Computed values

Q: What does r2SCAN+rVV10 give for Pb(OH)Cl in C2/m?
A: The calculated single-layer band gap is 3.97 eV and the calculated E_g (monolayer, with SOC) is 3.49 eV.

Task: estimate the HSE result for Y(SeH)Se in Pmn21.
Answer: calculated single-layer band gap 2.60 eV